Formula & Space group & Case & Theory & Remark & Result & lab value \\
\hline
Ca3Zn & Pm-3m & - & HSE & - & density of states within about 0.2 eV of the Fermi level 0.825 states/eV per atom & - \\
V$_{2}$In & I4/mmm, No. 139 & [001] axis strained uniaxially by +1.5% & HISS & - & volume 15.6 Å³ per atom & - \\
Ba$_{2}$RuRhGe$_{2}$ & P-4m2, No. 115 & [100] axis strained uniaxially by +0.5% & HSE & - & lowest optical phonon at the zone centre (negative if imaginary) 63.82 cm⁻¹ & - \\
cesium dititanate & C2/m, No. 12 & - & GGA-PBEsol & doubtful & hole mass (harmonic mean over directions) 2.356 m_e & - \\
wurtzite beryllium selenide & - & +3% (11-20) biaxial strain, out-of-plane dimension fixed & DD-r2SCANH & - & calculated smallest direct gap 5.246 eV & unstrained BeSe (zincblende, F-43m): smallest direct gap 5.5 eV (direct gap at zone centre) \\
TaNbRu$_{3}$ & Cmcm, No. 63 & - & rev-vdW-DF2 & doubtful: it includes the strain energy of another functional's geometry & formation energy -0.18 eV per atom & - \\
Pb$_{2}$SnSTe$_{2}$ & P3m1, No. 156 & under 3 GPa pressure & LAK & - & volume 31.9 Å³ per atom & - \\
paramontroseite VO2 & Pnma & +2% biaxial strain in the (001) plane, other dimensions held & MACE-MPA-0 (machine-learned potential) & doubtful: it relaxed to a cell whose proportions differ from the given one's by over 8% & energy relative to the unstrained cell 10.28 meV/atom; mean in-plane stress, positive in tension 6.964 GPa & - \\